Calculations on hydroxylated anatase TiO2(001) with 4.7 singly coordinated OH per nm², after adsorbing 1.6 HF per nm² (surface unit cell of 1.28 nm²) with r2SCAN+rVV10 (remark: a rebuilt layer, which a real surface needn't reach) yield a Q_Bader (mean, before modification) of surface Ti that ends up bonded to 1 added F of 2.32 e, a ⟨q_Bader⟩ after modification, surface Ti coordinated by 1 added F of 2.37 e, a mean interatomic distance, prior to modification, along the Ti–O back bonds that stay intact, for surface Ti binding 1 added F of 1.882 Å and a ⟨d(Ti–O)⟩ of the intact back bonds after modification for surface Ti bonded to 1 of the added F atoms of 1.937 Å.
With r2SCAN+rVV10, we obtain for H adsorbed on clean Si(111)-2×2 (adatom and rest-atom structure), 3.9 atoms/nm² (surface unit cell of 1.53 nm²) a Q_Bader (mean, before modification) of surface Si that ends up bonded to 1 added H of 0.24 e, a ⟨q_Bader⟩ after modification, surface Si coordinated by 1 added H of 0.74 e, an initial mean bond distance to back-bonded Si neighbors, intact bonds, for surface Si that takes up 1 added H of 2.410 Å and a mean d(Si–Si) of intact back bonds, post-modification, surface Si with 1 added H of 2.435 Å.
Calculations on initially unpassivated NiAl(110) with chlorine adsorbed to an areal density of 8.7 atoms/nm² (surface unit cell of 0.92 nm²) with r2SCAN+rVV10 yield a Q_Bader (mean, before modification) of surface Ni that ends up bonded to 1 added Cl of -1.81 e, a ⟨q_Bader⟩ after modification, surface Ni coordinated by 1 added Cl of -1.55 e, a mean interatomic distance, prior to modification, along the Ni–Al back bonds that stay intact, for surface Ni binding 1 added Cl of 2.448 Å and a ⟨d(Ni–Al)⟩ of the intact back bonds after modification for surface Ni bonded to 1 of the added Cl atoms of 2.448 Å.
With r2SCAN+rVV10, we obtain for AlN(10-10), with one OH on each top Al and one H on each top N, after adsorbing 6.5 HF per nm² (surface unit cell of 0.93 nm²) (remark: a rebuilt layer, which a real surface needn't reach; the starting surface has a lower form) an average Bader atomic charge before the modification, for lifted surface N bonded to 1 of the added H of -2.09 e, a mean net Bader charge after modification, lifted surface N atoms bonded to 1 added H atoms of -1.21 e, an average pre-modification N–Al bond distance over the unbroken backbonds of lifted surface N coordinated to 1 added H of 1.896 Å and a d_avg of uncleaved nitrogen–aluminum back bonds once the surface is modified (lifted surface N carrying 1 added H) of 1.906 Å.
Calculations on restructured clean m-HfO2(001) after adsorption of 8.5 HBr molecules per nm² (surface unit cell of 1.05 nm²) with r2SCAN+rVV10 (remark: a rebuilt layer, which a real surface needn't reach) yield an average Bader atomic charge before the modification, for lifted surface Hf bonded to 5 of the added Br of 2.65 e, a mean net Bader charge after modification, lifted surface Hf atoms bonded to 5 added Br atoms of 2.37 e, an average pre-modification Hf–O bond distance over the unbroken backbonds of lifted surface Hf coordinated to 5 added Br of 1.927 Å and a d_avg of uncleaved hafnium–oxygen back bonds once the surface is modified (lifted surface Hf carrying 5 added Br) of 2.141 Å.
Calculations on a rearranged form of amorphous Si3N4 with F and NH, after replacing 3.4 N per nm² by 3 F each (surface unit cell of 1.16 nm²) with r2SCAN+rVV10 (remark: a rebuilt layer, which a real surface needn't reach; one patch of a glass that a learned potential made) yield a Q_Bader (mean, before modification) of surface Si that ends up bonded to 1 added F of 3.22 e, a ⟨q_Bader⟩ after modification, surface Si coordinated by 1 added F of 3.27 e, a mean interatomic distance, prior to modification, along the Si–N back bonds that stay intact, for surface Si binding 1 added F of 1.745 Å and a ⟨d(Si–N)⟩ of the intact back bonds after modification for surface Si bonded to 1 of the added F atoms of 1.751 Å.
With r2SCAN+rVV10, we obtain for a rearranged form of amorphous Al2O3 with OH, after replacing 3.6 OH per nm² by Br (1.11 nm² cell) (remark: a rebuilt layer, which a real surface needn't reach; one patch of a glass that a learned potential made) a Q_Bader (mean, before modification) of surface Al that ends up bonded to 1 added Br of 2.58 e, a ⟨q_Bader⟩ after modification, surface Al coordinated by 1 added Br of 2.54 e, a mean interatomic distance, prior to modification, along the Al–O back bonds that stay intact, for surface Al binding 1 added Br of 1.821 Å and a ⟨d(Al–O)⟩ of the intact back bonds after modification for surface Al bonded to 1 of the added Br atoms of 1.847 Å.
With r2SCAN+rVV10, we obtain for initially bare wurtzite ZnO(10-10) after replacing 1.5 O per nm² by 2 Br apiece (surface unit cell of 1.34 nm²) a Q_Bader (mean, before modification) of surface Zn that ends up bonded to 1 added Br of 1.27 e, a ⟨q_Bader⟩ after modification, surface Zn coordinated by 1 added Br of 1.24 e, a mean interatomic distance, prior to modification, along the Zn–O back bonds that stay intact, for surface Zn binding 1 added Br of 1.946 Å and a ⟨d(Zn–O)⟩ of the intact back bonds after modification for surface Zn bonded to 1 of the added Br atoms of 1.943 Å.
With r2SCAN+rVV10, we obtain for 4H-SiC(0001), with one H on each top Si atom, after adsorbing 2.0 H per nm² (0.98 nm² cell) (remark: a rebuilt layer, which a real surface needn't reach; on the hexagonally stacked one of this polytype's two terraces) a Q_Bader (mean, before modification) of surface C that ends up bonded to 1 added H of -2.89 e, a ⟨q_Bader⟩ after modification, surface C coordinated by 1 added H of -2.11 e, a mean interatomic distance, prior to modification, along the C–Si back bonds that stay intact, for surface C binding 1 added H of 1.879 Å and a ⟨d(C–Si)⟩ of the intact back bonds after modification for surface C bonded to 1 of the added H atoms of 1.931 Å.
With r2SCAN+rVV10, we obtain for Si0.5Ge0.5(100)-(2×1), with one Cl on each dimer atom, after replacing 1.6 Cl per nm² by F (surface unit cell of 1.23 nm²) (remark: one random arrangement of the alloy) a Q_Bader (mean, before modification) of surface Si that ends up bonded to 1 added F of 0.89 e, a ⟨q_Bader⟩ after modification, surface Si coordinated by 1 added F of 1.04 e, an average bond length d_avg of unbroken back bonds to Ge and Si (pre-modification, surface Si that bonds to 1 added F) of 2.395 Å and an average length of intact back bonds to Ge and Si after modification, for surface Si bonded to 1 added F of 2.394 Å.
With r2SCAN+rVV10, we obtain for initially unpassivated GaN(10-10) with fluorine adsorbed to an areal density of 12.2 atoms/nm² (surface unit cell of 0.99 nm²) (remark: a rebuilt layer, which a real surface needn't reach) an average Bader atomic charge before the modification, for lifted surface Ga bonded to 1 of the added F of 1.55 e and a mean net Bader charge after modification, lifted surface Ga atoms bonded to 1 added F atoms of 0.79 e.
With r2SCAN+rVV10, we obtain for initially bare Ir(111), after adsorbing 11.8 Cl per nm² (0.76 nm² cell) (remark: a rebuilt layer, which a real surface needn't reach) a Q_Bader (mean, before modification) of surface Ir that ends up bonded to 1 added Cl of -0.07 e, a ⟨q_Bader⟩ after modification, surface Ir coordinated by 1 added Cl of 0.17 e, an initial mean bond distance to back-bonded Ir neighbors, intact bonds, for surface Ir that takes up 1 added Cl of 2.698 Å and a mean d(Ir–Ir) of intact back bonds, post-modification, surface Ir with 1 added Cl of 2.696 Å.
With r2SCAN+rVV10, we obtain for initially unpassivated RuAl(110) with bromine adsorbed to an areal density of 16.0 atoms/nm² (surface unit cell of 1.00 nm²) (remark: a rebuilt layer, which a real surface needn't reach; r2SCAN+rVV10's magnetism here may be an artefact) a Q_Bader (mean, before modification) of surface Ru that ends up bonded to 2 added Br of -1.83 e, a ⟨q_Bader⟩ after modification, surface Ru coordinated by 2 added Br of -1.24 e, a mean interatomic distance, prior to modification, along the Ru–Al back bonds that stay intact, for surface Ru binding 2 added Br of 2.577 Å and a ⟨d(Ru–Al)⟩ of the intact back bonds after modification for surface Ru bonded to 2 of the added Br atoms of 2.586 Å.
Calculations on the (010) surface of NiSi (indexed in Pnma with b as the shortest axis), initially clean, following adsorption of 0.9 hydrogen atoms per nm² (surface unit cell of 1.13 nm²) with r2SCAN+rVV10 (remark: the starting surface has a lower form) yield a Q_Bader (mean, before modification) of surface Si that ends up bonded to 1 added H of 0.27 e, a ⟨q_Bader⟩ after modification, surface Si coordinated by 1 added H of 0.87 e, an average bond length d_avg of unbroken back bonds to Ni and Si (pre-modification, surface Si that bonds to 1 added H) of 2.349 Å and an average length of intact back bonds to Ni and Si after modification, for surface Si bonded to 1 added H of 2.407 Å.
With r2SCAN+rVV10, we obtain for initially unpassivated TiN(100) with fluorine adsorbed to an areal density of 22.4 atoms/nm² (surface unit cell of 0.71 nm²) (remark: a rebuilt layer, which a real surface needn't reach; the slab may be too thin) a Q_Bader (mean, before modification) of surface Ti that ends up bonded to 1 added F of 1.83 e, a ⟨q_Bader⟩ after modification, surface Ti coordinated by 1 added F of 2.05 e, a mean interatomic distance, prior to modification, along the Ti–N back bonds that stay intact, for surface Ti binding 1 added F of 2.102 Å and a ⟨d(Ti–N)⟩ of the intact back bonds after modification for surface Ti bonded to 1 of the added F atoms of 2.103 Å.
Calculations on initially bare amorphous InGaZnO4, after adsorbing 3.4 H per nm² (1.16 nm² cell) with r2SCAN+rVV10 (remark: a rebuilt layer, which a real surface needn't reach; one patch of a glass that a learned potential made) yield a Q_Bader (mean, before modification) of surface O that ends up bonded to 1 added H of -1.21 e, a ⟨q_Bader⟩ after modification, surface O coordinated by 1 added H of -1.29 e, a mean length of the intact back bonds to Ga, In before the modification (surface O bonded to 1 H of the added atoms) of 1.867 Å and a mean length of the intact back bonds to Ga, In after the modification (surface O bonded to 1 H of the added atoms) of 2.034 Å.
With r2SCAN+rVV10, we obtain for I-covered Al(110) at a coverage of 4.4 I atoms/nm², starting from the clean surface (surface unit cell of 0.90 nm²) a Q_Bader (mean, before modification) of surface Al that ends up bonded to 1 added I of -0.07 e, a ⟨q_Bader⟩ after modification, surface Al coordinated by 1 added I of 0.27 e, an initial mean bond distance to back-bonded Al neighbors, intact bonds, for surface Al that takes up 1 added I of 2.789 Å and a mean d(Al–Al) of intact back bonds, post-modification, surface Al with 1 added I of 2.794 Å.
With r2SCAN+rVV10, we obtain for a single-layer MoS2 sheet with 5.7 sulfur atoms removed per square nanometer and 2 O put in place of each (surface unit cell of 1.40 nm²) (remark: a rebuilt layer, which a real surface needn't reach) a Q_Bader (mean, before modification) of surface Mo that ends up bonded to 1 added O of 1.33 e, a ⟨q_Bader⟩ after modification, surface Mo coordinated by 1 added O of 1.46 e, a mean interatomic distance, prior to modification, along the Mo–S back bonds that stay intact, for surface Mo binding 1 added O of 2.403 Å and a ⟨d(Mo–S)⟩ of the intact back bonds after modification for surface Mo bonded to 1 of the added O atoms of 2.418 Å.
Calculations on Cl-covered Pd(110) at a coverage of 9.3 Cl atoms/nm², starting from the clean surface (surface unit cell of 0.86 nm²) with r2SCAN+rVV10 (remark: a rebuilt layer, which a real surface needn't reach; its electronic state is in doubt; r2SCAN+rVV10's magnetism here may be an artefact) yield an average Bader atomic charge before the modification, for lifted surface Pd bonded to 4 of the added Cl of -0.02 e, a mean net Bader charge after modification, lifted surface Pd atoms bonded to 4 added Cl atoms of 0.68 e, a ⟨d_Pd–Pd⟩ of intact back bonds prior to surface modification (lifted surface Pd bearing 4 added Cl) of 2.752 Å and a mean Pd–Pd back-bond length after modification (intact bonds, lifted surface Pd bound to 4 added Cl) of 3.331 Å.
Calculations on the clean p(2×2)-reconstructed Ge(100) surface with asymmetric (buckled) dimers after uptake of 4.7 Br atoms/nm² (surface unit cell of 1.28 nm²) with r2SCAN+rVV10 yield a Q_Bader (mean, before modification) of surface Ge that ends up bonded to 1 added Br of 0.07 e, a ⟨q_Bader⟩ after modification, surface Ge coordinated by 1 added Br of 0.41 e, an initial mean bond distance to back-bonded Ge neighbors, intact bonds, for surface Ge that takes up 1 added Br of 2.500 Å and a mean d(Ge–Ge) of intact back bonds, post-modification, surface Ge with 1 added Br of 2.481 Å.
With r2SCAN+rVV10, we obtain for initially unpassivated InP(110) with fluorine adsorbed to an areal density of 20.4 atoms/nm² (surface unit cell of 1.47 nm²) (remark: a rebuilt layer, which a real surface needn't reach) a Q_Bader (mean, before modification) of surface In that ends up bonded to 2 added F of 0.90 e, a ⟨q_Bader⟩ after modification, surface In coordinated by 2 added F of 1.32 e, a mean interatomic distance, prior to modification, along the In–P back bonds that stay intact, for surface In binding 2 added F of 2.540 Å and a ⟨d(In–P)⟩ of the intact back bonds after modification for surface In bonded to 2 of the added F atoms of 2.554 Å.
With r2SCAN+rVV10, we obtain for initially bare C-type (bixbyite) Y2O3(111) after HCl adsorption to a surface coverage of 6.2 per square nanometer (surface unit cell of 1.94 nm²) (remark: a rebuilt layer, which a real surface needn't reach) an average Bader atomic charge before the modification, for lifted surface O bonded to 2 of the added H of -1.48 e and a mean net Bader charge after modification, lifted surface O atoms bonded to 2 added H atoms of -1.22 e.
Calculations on initially bare CoSi2(111), ending in a Si-Co-Si trilayer, after adsorbing 3.6 H per nm² (surface unit cell of 1.10 nm²) with r2SCAN+rVV10 yield a Q_Bader (mean, before modification) of surface Si that ends up bonded to 1 added H of 0.41 e, a ⟨q_Bader⟩ after modification, surface Si coordinated by 1 added H of 0.77 e, a mean interatomic distance, prior to modification, along the Si–Co back bonds that stay intact, for surface Si binding 1 added H of 2.264 Å and a ⟨d(Si–Co)⟩ of the intact back bonds after modification for surface Si bonded to 1 of the added H atoms of 2.261 Å.
Calculations on initially clean monoclinic ZrO2(-111) with 6.8 O per nm² each replaced by 2 Cl (surface unit cell of 1.33 nm²) with r2SCAN+rVV10 (remark: a rebuilt layer, which a real surface needn't reach) yield an average Bader atomic charge before the modification, for lifted surface Zr bonded to 6 of the added Cl of 2.65 e and a mean net Bader charge after modification, lifted surface Zr atoms bonded to 6 added Cl atoms of 2.41 e.